Simulation summary

At the PBEsol level, Pt8Ag [#139] (fixed Fe8Ag cell) shows a mean nearest-neighbour distance of 2.478 Å and an avg. 1NN shell distance (Pt site) of 2.627 Å.
According to r2SCAN, Lu2ZnGe2 [Immm] (on the lattice of Lu2ZnSi2) has a mean nearest-neighbour distance of 2.652 Å and a ⟨d⟩ from the Ge site to its 3 NNs of 2.503 Å.
According to HSE06, NaCuHgSiS4 [#82] (fixed CuAgHgSiS4 cell) has a mean nearest-neighbour distance of 2.263 Å and a ⟨d⟩ from the Na site to its 4 NNs of 2.605 Å.
At the r2SCAN level, Y2Pt3Pd3 [Pmmm] (+3% biaxial strain in the (001) plane, other dimensions held) shows a mean nearest-neighbour distance of 2.943 Å, a d_min(Pd–first shell) of 2.941 Å and a maximum distance from Pd to its first-shell neighbors of 2.970 Å.
According to r2SCAN+D3(BJ), VPtSe3Te [Cm] (+3% biaxial strain in the (100) plane, other dimensions held) has a mean nearest-neighbour distance of 2.506 Å, a d_min(Te–first shell) of 2.645 Å and a maximum distance from Te to its first-shell neighbors of 2.811 Å.
According to r2SCAN, Pd4Ag2ZnGa [#123] (fixed Pd4Ag2ZnHg cell) has a mean nearest-neighbour distance of 2.695 Å and a ⟨d⟩ from the Ga site to its 12 NNs of 2.753 Å.
At the r2SCAN level, SrCa3Ru2Ga2 [Cm] (+2.25% shear strain between [010] and [100]) shows a mean nearest-neighbour distance of 2.766 Å, a d_min(Ru–first shell) of 2.436 Å and a maximum distance from Ru to its first-shell neighbors of 2.453 Å.
According to HSE06, rocksalt yttrium nitride [#225] (+1.12% shear deformation between [001] and [110]) has a mean nearest-neighbour distance of 2.441 Å, a d_min(Y–first shell) of 2.441 Å and a maximum distance from Y to its first-shell neighbors of 2.441 Å.